[r²SCAN+rVV10] I4/mcm Zr2Ni(211) on Fm-3m MgO(100): shortest interfacial contact distance = 2.26 Å, interfacial dipole shift = 2.01 eV
[r²SCAN+rVV10] PtSe2 on PtS2: interface binding energy = 14.8 meV/Å^2, van der Waals gap = 3.37 Å, dipole-induced potential step at the interface = -0.0583 eV
[r²SCAN+rVV10] tetragonal BaHfN2(001) deposited on cubic BaSnO3(100): separation work = 3.44 J m-2, shortest interfacial contact distance = 2.15 Å, interfacial dipole shift = -2.73 eV
[r²SCAN+rVV10 with HSE06 band edges] orthorhombic CsS(011) on CaFe2O4-type SrY2O4(100): ΔE_v (film relative to the substrate) = 1.37 eV, ΔE_c (film relative to the substrate) = -1.23 eV
[HSE06] Be2Si2AsP3 (C2): theoretical minimum direct energy gap = 1.79 eV, theoretical band gap including spin-orbit coupling = 1.64 eV
[r²SCAN+rVV10] bct In(101) deposited on cubic TaIr3(100), coincidence cell 2: separation work = 3.83 J m-2, shortest interfacial contact distance = 2.71 Å, contact potential across the interface = -0.968 eV
[r2SCAN] tetragonal Fe4Co5 (I4/mmm, no. 139): G = 111 GPa, modulus of elasticity in tension = 281 GPa
[r²SCAN+rVV10 with HSE06 band edges] hexagonal WSe2(0001) on orthorhombic SrZnO2(001): ΔE_v (film relative to the substrate) = 1.25 eV, ΔE_c (film relative to the substrate) = -1.19 eV